PBEsol+DMFT predicts that a (101) film of Mn2Co4Ga2C (about 8 Å thick (on the ordered crystal's own axes), with Fe for the outermost Co) has a largest lasting moment of a d shell in the paramagnet of 3.126 μB and a largest instantaneous moment of a d shell of 3.384 μB.

PBEsol+DMFT gives a neutral F vacancy in Cs2NaTiF6 (Fm-3m) (30-atom cell) a largest lasting moment of a d shell in the paramagnet of 1.954 μB and a largest instantaneous moment of a d shell of 2.045 μB.

PBEsol+DMFT predicts that the Te_V defect in 1T-VS2 (1 in every 9 substituted) has a largest lasting moment of a d shell in the paramagnet of 0.485 μB and a largest instantaneous moment of a d shell of 1.914 μB.

PBEsol+DMFT predicts that the (110) surface of TiCo2Al3 (P4/mmm) (4.0 Å film) has a largest lasting moment of a d shell in the paramagnet of 0.581 μB, a largest instantaneous moment of a d shell of 1.730 μB and a mass enhancement of the quasiparticles of 1.881.

PBEsol+DMFT predicts that Ti substituting for Fe (15-fold site) in Fe5Si3 (P63/mcm) (1 in 20) (remark: doubtful: the result may owe much to the strain of another method's geometry) has a largest lasting moment of a d shell in the paramagnet of 1.826 μB and a largest instantaneous moment of a d shell of 2.339 μB.

PBEsol+DMFT predicts that the (101) facet of tetragonal Bi2Mn2Ba (I4/mmm) (t_film = 12.9 Å) (remark: not the ground state) has a largest lasting moment of a d shell in the paramagnet of 3.552 μB and a largest instantaneous moment of a d shell of 3.688 μB.

PBEsol+DMFT gives the Nb_W defect (site 1 of 2) in orthorhombic VMoW2Te8 (Pmm2) (1 in every 4 substituted) a largest lasting moment of a d shell in the paramagnet of 0.862 μB and a largest instantaneous moment of a d shell of 2.050 μB.

PBEsol+DMFT predicts that a neutral Co vacancy in MnFe6Co (I4/mmm) (32-atom cell) has a largest lasting moment of a d shell in the paramagnet of 2.965 μB and a largest instantaneous moment of a d shell of 3.303 μB.

PBEsol+DMFT gives hexagonal Cr2W3N5 (P-6m2) a largest lasting moment of a d shell in the paramagnet of 0.733 μB and a largest instantaneous moment of a d shell of 2.107 μB.

PBEsol+DMFT predicts that rhombohedral Al2Fe3V3 (R3m) has a largest lasting moment of a d shell in the paramagnet of 1.574 μB and a largest instantaneous moment of a d shell of 2.332 μB.

PBEsol+DMFT gives the W_Mo defect in double perovskite MoYBa2O6 (1 in every 4 substituted) a largest lasting moment of a d shell in the paramagnet of 1.003 μB and a largest instantaneous moment of a d shell of 1.743 μB.

PBEsol+DMFT predicts that the Si_Cr defect in cubic Ir3Cr (Pm-3m) (1 in every 8 substituted) has a largest lasting moment of a d shell in the paramagnet of 1.187 μB and a largest instantaneous moment of a d shell of 2.328 μB.